- polar orthorhombic (Pca21) HfO2 with Y on 6.25% of the cation sites and compensating vacancies on 1.56% of the O sites, on a (111) polar-phase template at +3% epitaxial strain, in its own energetically favored orientation, one Hf30Y2O63 quasirandom configuration: DFT-LDA (remark: not checked against measurements) ΔE relative to the polar Pca2_1 film 0.0 meV per formula unit
- non-polar orthorhombic (Pbcn) HfO2 with Ce on 12.5% of the cation sites, clamped to the polar phase's (111) plane at +2% biaxial strain, in its own lowest orientation, one quasi-random Hf28Ce4O64 cell: DFT (PBEsol) (remark: not checked against measurements) ΔE relative to the polar Pca2_1 film 37.6 meV per formula unit
- Ti-doped m-HfO2 (P21/c), 12.5 cat% Ti, on a (001) polar-phase template at +2% epitaxial strain, in its own energetically favored orientation, one Hf28Ti4O64 quasirandom configuration: DFT (PBEsol) (remark: not checked against measurements) ΔE relative to the polar Pca2_1 film -90.8 meV per formula unit
- AFE Pbca HfO2 containing substitutional N (3.12% of anion sites) and compensating O vacancies (1.56% of O sites), lattice-matched to the (001) plane of the polar phase at -2% biaxial strain, in its own lowest-energy orientation, Hf32O61N2 supercell: r2SCAN meta-GGA (remark: not checked against measurements) ΔE relative to the polar Pca2_1 film -45.2 meV per formula unit
- antipolar orthorhombic (Pbca) HfO2 with Ba on 6.25% of the cation sites and compensating vacancies on 3.12% of the O sites, clamped to the polar phase's (111) plane at -2% biaxial strain, in its own lowest orientation, one quasi-random Hf30Ba2O62 cell: r2SCAN meta-GGA (remark: not checked against measurements) ΔE relative to the polar Pca2_1 film -36.9 meV per formula unit
- Ce-doped tetragonal ZrO2 (P42/nmc) with 6.25% of the cation sites substituted, on a (001) polar-phase template at +2% epitaxial strain, in its own energetically favored orientation, one Zr30Ce2O64 quasirandom configuration: DFT (PBEsol) (remark: the same calculation in r2SCAN+rVV10 missed its lab check; the tetragonal cell is distorted, and is tetragonal only on average) ΔE relative to the polar Pca2_1 film -27.0 meV per formula unit
- polar orthorhombic (Pca21) HfO2 with Lu on 6.25% of the cation sites and compensating vacancies on 1.56% of the O sites, on a (111) polar-phase template at 0% epitaxial strain, in its own energetically favored orientation, one Hf30Lu2O63 quasirandom configuration: r2SCAN meta-GGA (remark: not checked against measurements) ΔE relative to the polar Pca2_1 film 0.0 meV per formula unit
- Gd-doped tetragonal (P42/nmc) HfO2 with Gd on 12.5% of cation sites and compensating vacancies on 3.12% of O sites, on a (111) polar-phase template at +2% epitaxial strain, in its own energetically favored orientation, one Hf28Gd4O62 quasirandom configuration: DFT (PBEsol) (remark: the same calculation in r2SCAN+rVV10 missed its lab check; the tetragonal cell is distorted, and is tetragonal only on average) ΔE relative to the polar Pca2_1 film -17.9 meV per formula unit